Computed values

Within PBE0-D3(BJ)/SMD//B3LYP-D4 with no outer waters, the aqueous-phase ligand exchange [Ru(H2O)6]²⁺ + NO3⁻ → [Ru(NO3)(H2O)5]⁺ + H2O (ligand, in any protonation state: nitrate) (remark: the same calculation in ωB97M-V/SMD missed its lab check; the method's mean absolute error on like measurements is 8.8 log units) is found to have a log stability constant (log₁₀ K) at 25 °C of 4.9. Within DLPNO-CCSD(T)/CBS//B3LYP-D4 plus ωB97M-V/SMD solvation with no outer waters, the aqueous-phase ligand exchange equilibrium [Ir(H2O)6]³⁺ + NH2OH ⇄ [Ir(NH2OH)(H2O)5]³⁺ + H2O (ligand, in any protonation state: hydroxylamine) (remark: the same calculation in ωB97M-V/SMD missed its lab check; the method's mean absolute error on like measurements is 9.5 log units) is found to have a log stability constant (log₁₀ K) at 25 °C of 13.6. the aqueous-phase ligand exchange [Ni(H2O)6]²⁺ + C6H4N3⁻ → [Ni(C6H4N3)(H2O)5]⁺ + H2O (ligand, in any protonation state: benzotriazole) was studied in ωB97M-V/SMD//B3LYP-D4 with 12 explicit outer waters (remark: this method missed its lab check; the method's mean absolute error on like measurements is 1.8 log units), where its log stability constant (log₁₀ K) at 25 °C equals 7.9 and its standard Gibbs energy of reaction (ΔrG°) at 25 °C equals -45.2 kJ/mol. Within ωB97M-V/SMD//B3LYP-D4 with no outer waters, the aqueous equilibrium [Cu(H2O)6]²⁺ + C2H2O2S²⁻ ⇌ [Cu(C2H2O2S)(H2O)3] + 3 H2O (ligand, in any protonation state: thioglycolate) (remark: this method missed its lab check; the method's mean absolute error on like measurements is 8.1 log units) is found to have a log stability constant (log₁₀ K) at 25 °C of 32.0 and a standard Gibbs energy of reaction (ΔrG°) at 25 °C of -182.9 kJ/mol. Within ωB97M-V/SMD//B3LYP-D4 with 12 explicit outer waters plus a DLPNO-CCSD(T) correction found without them, the aqueous equilibrium [MoF6(H2O)] + F⁻ ⇌ [MoF7]⁻ + H2O (remark: the same calculation in ωB97M-V/SMD missed its lab check; the method's mean absolute error on like measurements is 2.3 log units) is found to have a log stability constant (log₁₀ K) at 25 °C of 5.5. the formation of the neutral complex [Sr(C2O4)(H2O)6] from [Sr(H2O)9]²⁺ and C2O4²⁻ with release of 3 H2O in aqueous solution (ligand, in any protonation state: oxalate) was studied in PBE0-D3(BJ)/SMD//B3LYP-D4 with 12 explicit outer waters (remark: the same calculation in ωB97M-V/SMD missed its lab check; the method's mean absolute error on like measurements is 2.2 log units), where its log stability constant (log₁₀ K) at 25 °C equals 5.2. Within PBE0-D3(BJ)/SMD//B3LYP-D4 with no outer waters, the aqueous equilibrium [In(H2O)6]³⁺ + C6H5O7³⁻ ⇌ [In(C6H5O7)(H2O)3] + 3 H2O (ligand, in any protonation state: citrate) (remark: the same calculation in ωB97M-V/SMD missed its lab check; the method's mean absolute error on like measurements is 8.8 log units) is found to have a log stability constant (log₁₀ K) at 25 °C of 31.3. the aqueous equilibrium [Co(H2O)6]²⁺ + H2NSO3⁻ ⇌ [Co(H2NSO3)(H2O)5]⁺ + H2O (ligand, in any protonation state: sulfamate) was studied in ωB97M-V/SMD//B3LYP-D4 with 12 explicit outer waters (remark: this method missed its lab check; the method's mean absolute error on like measurements is 1.8 log units), where its log stability constant (log₁₀ K) at 25 °C equals 3.0 and its standard Gibbs energy of reaction (ΔrG°) at 25 °C equals -17.2 kJ/mol. Cu(C3H4N2)(OH)(aq) + C3H3N2⁻ = Cu(C3H3N2)2⁻ + H2O (ligand, in any protonation state: pyrazole) was studied in PBE0-D3(BJ)/SMD//B3LYP-D4 with 12 explicit outer waters (remark: the same calculation in ωB97M-V/SMD missed its lab check; the method's mean absolute error on like measurements is 2.2 log units), where its log stability constant (log₁₀ K) at 25 °C equals 5.7. Within ωB97M-V/SMD//B3LYP-D4 with no outer waters, the formation of the neutral complex [Cd(SO4)(H2O)5] from [Cd(H2O)7]²⁺ and SO4²⁻ with release of 2 H2O in aqueous solution (ligand, in any protonation state: sulfate) (remark: this method missed its lab check; the method's mean absolute error on like measurements is 8.1 log units) is found to have a log stability constant (log₁₀ K) at 25 °C of 10.2 and a standard Gibbs energy of reaction (ΔrG°) at 25 °C of -58.5 kJ/mol. Within r²SCAN-D4/SMD//B3LYP-D4 with no outer waters, aqueous complex formation ([Zn(H2O)6]^2+ + C2H4NO2^- = [Zn(C2H4NO2)(H2O)4]^+ + 2 H2O) (ligand, in any protonation state: acetohydroxamate) (remark: the same calculation in ωB97M-V/SMD missed its lab check; the method's mean absolute error on like measurements is 8.8 log units) is found to have a log stability constant (log₁₀ K) at 25 °C of 16.3. aqueous complex formation ([Zn(H2O)6]^2+ + C3H3N2^- = [Zn(C3H4N2)(OH)(H2O)3]^+ + 2 H2O) (ligand, in any protonation state: imidazole) was studied in ωB97M-V/SMD//B3LYP-D4 with 12 explicit outer waters (remark: this method missed its lab check; the method's mean absolute error on like measurements is 1.8 log units), where its log stability constant (log₁₀ K) at 25 °C equals 11.7 and its standard Gibbs energy of reaction (ΔrG°) at 25 °C equals -66.5 kJ/mol. Within r²SCAN-D4/SMD//B3LYP-D4 with 12 explicit outer waters, the aqueous equilibrium [Sn(H2O)5]²⁺ + NH2OH ⇌ [Sn(NH2OH)(H2O)4]²⁺ + H2O (ligand, in any protonation state: hydroxylamine) (remark: the same calculation in ωB97M-V/SMD missed its lab check; the method's mean absolute error on like measurements is 1.9 log units) is found to have a log stability constant (log₁₀ K) at 25 °C of -1.4. the aqueous-phase ligand exchange [Zn(H2O)6]²⁺ + CHO2⁻ → [Zn(CHO2)(H2O)5]⁺ + H2O (ligand, in any protonation state: formate) was studied in ωB97M-V/SMD//B3LYP-D4 with no outer waters (remark: this method missed its lab check; the method's mean absolute error on like measurements is 8.1 log units), where its log stability constant (log₁₀ K) at 25 °C equals 5.9 and its standard Gibbs energy of reaction (ΔrG°) at 25 °C equals -33.7 kJ/mol. Within PBE0-D3(BJ)/SMD//B3LYP-D4 with 12 explicit outer waters, the aqueous equilibrium [Ca(H2O)8]²⁺ + HO2⁻ ⇌ [Ca(HO2)(H2O)6]⁺ + 2 H2O (ligand, in any protonation state: peroxide) (remark: the same calculation in ωB97M-V/SMD missed its lab check; the method's mean absolute error on like measurements is 2.2 log units) is found to have a log stability constant (log₁₀ K) at 25 °C of 3.8. Within r²SCAN-D4/SMD//B3LYP-D4 with no outer waters, the reaction [Cr(H2O)6]³⁺ + C2H8N2 ⇌ [Cr(C2H8N2)(H2O)4]³⁺ + 2 H2O in aqueous solution (ligand, in any protonation state: ethylenediamine) (remark: the same calculation in ωB97M-V/SMD missed its lab check; the method's mean absolute error on like measurements is 8.8 log units) is found to have a log stability constant (log₁₀ K) at 25 °C of 18.4. the aqueous equilibrium [SnCl2(H2O)2] + Cl⁻ ⇌ [SnCl3]⁻ + 2 H2O was studied in PBE0-D3(BJ)/SMD//B3LYP-D4 with no outer waters (remark: the same calculation in ωB97M-V/SMD missed its lab check; the method's mean absolute error on like measurements is 8.8 log units), where its log stability constant (log₁₀ K) at 25 °C equals 10.3. Within r²SCAN-D4/SMD//B3LYP-D4 with 12 explicit outer waters, the reaction [Cu(H2O)4]⁺ + C7H5N2⁻ ⇌ [Cu(C7H6N2)(OH)] + 3 H2O in aqueous solution (ligand, in any protonation state: benzimidazole) (remark: the same calculation in ωB97M-V/SMD missed its lab check; the method's mean absolute error on like measurements is 1.9 log units) is found to have a log stability constant (log₁₀ K) at 25 °C of 10.6. Within PBE0-D3(BJ)/SMD//B3LYP-D4 with 12 explicit outer waters, the aqueous-phase ligand exchange equilibrium [Y(H2O)8]³⁺ + NH3 ⇄ [Y(NH3)(H2O)7]³⁺ + H2O (remark: the same calculation in ωB97M-V/SMD missed its lab check; the method's mean absolute error on like measurements is 2.2 log units) is found to have a log stability constant (log₁₀ K) at 25 °C of 2.5. the aqueous equilibrium [FeCl5(H2O)]²⁻ + Cl⁻ ⇌ [FeCl6]³⁻ + H2O was studied in PBE0-D3(BJ)/SMD//B3LYP-D4 with 12 explicit outer waters (remark: the same calculation in ωB97M-V/SMD missed its lab check; the method's mean absolute error on like measurements is 2.2 log units), where its log stability constant (log₁₀ K) at 25 °C equals -5.2. aqueous complex formation ([Pb(H2O)6]^2+ + NO3^- = [Pb(NO3)(H2O)4]^+ + 2 H2O) (ligand, in any protonation state: nitrate) was studied in DLPNO-CCSD(T)/CBS//B3LYP-D4 plus ωB97M-V/SMD solvation with no outer waters (remark: the same calculation in ωB97M-V/SMD missed its lab check; the method's mean absolute error on like measurements is 9.5 log units), where its log stability constant (log₁₀ K) at 25 °C equals 2.0. [Au(H2O)4]³⁺ + C3H3N2⁻ ⇌ [Au(C3H4N2)(OH)(H2O)2]²⁺ + H2O in water (ligand, in any protonation state: imidazole) was studied in ωB97M-V/SMD//B3LYP-D4 with 12 explicit outer waters plus a DLPNO-CCSD(T) correction found without them (remark: the same calculation in ωB97M-V/SMD missed its lab check; the method's mean absolute error on like measurements is 2.3 log units), where its log stability constant (log₁₀ K) at 25 °C equals 34.5. the aqueous-phase conversion of [Al(H2O)6]³⁺ to [Al(C4H5NO4)(H2O)3]⁺ by uptake of C4H5NO4²⁻ and loss of 3 H2O (ligand, in any protonation state: L-aspartate) was studied in ωB97M-V/SMD//B3LYP-D4 with 12 explicit outer waters (remark: this method missed its lab check; the method's mean absolute error on like measurements is 1.8 log units), where its log stability constant (log₁₀ K) at 25 °C equals 12.2 and its standard Gibbs energy of reaction (ΔrG°) at 25 °C equals -69.4 kJ/mol. [Co(H2O)6]²⁺ + C7H6N2 ⇌ [Co(C7H6N2)(H2O)5]²⁺ + H2O in water (ligand, in any protonation state: benzimidazole) was studied in PBE0-D3(BJ)/SMD//B3LYP-D4 with no outer waters (remark: the same calculation in ωB97M-V/SMD missed its lab check; the method's mean absolute error on like measurements is 8.8 log units), where its log stability constant (log₁₀ K) at 25 °C equals 2.3.